cubic Tl3AgI4 [I-43m] was studied in r2SCAN+rVV10, where its V/N equals 35.5 Å^3/atom.